Ru(0001)-(2×2) with 0.25 ML of O in hcp sites, Cl atom (bonded to 3 Ru of the surface) of reacted SiMe3Cl (split into C3H9Si (on O) and Cl (on Ru)), 0.99 nm⁻² coverage by PBEsol ΔSCF on r2SCAN+rVV10 geometries (remark: its lab check passed, but had no case like this; other products may be lower) => binding energy Eb of the chlorine 2p3/2 level with respect to the Fermi energy after calibration to one experimental line 198.68 eV
bare, unpassivated (0001) surface of the α polymorph of Al₂O₃, Cl atom (bonded to Si; one of 4 alike) of intact adsorbed Si2Cl6, 0.73 nm⁻² coverage by r2SCAN ΔSCF on r2SCAN+rVV10 geometries (remark: its lab check passed, but had no case like this; at best metastable, as a reacted form is lower) => chlorine 2p3/2 ionisation energy referred to the adsorbate-free surface's vacuum level after calibration against a single measured line 206.25 eV
beta-Si₃N₄ (0001) (clean surface), Cl atom (bonded to Zr, and to Si of the surface; one of 3 alike) of intact adsorbed ZrCl4, 0.67 nm⁻² coverage by HSE06 ΔSCF on r2SCAN+rVV10 geometries (remark: its lab check passed, but had no case like this; the surface is metastable, as it has a lower form) => chlorine 2p3/2 ionisation energy referred to the adsorbate-free surface's vacuum level after calibration against a single measured line 205.37 eV
OH-terminated amorphous SiO₂ (4.1 OH nm⁻²), Cl atom (in ClHSi; bonded to Si) of the adsorbed product of the step O-H* + O-SiHCl2* → (O)2SiHCl* + HCl (earlier: SiHCl3 binds at O-H and loses Cl as HCl), 0.69 nm⁻² coverage by PBEsol ΔSCF on r2SCAN+rVV10 geometries (remark: its lab check passed, but had no case like this; one small patch, and a learned potential made the glass; the surface is metastable, as it has a lower form; the product may have lower forms) => chlorine 2p3/2 ionisation energy referred to the adsorbate-free surface's vacuum level after calibration against a single measured line 205.92 eV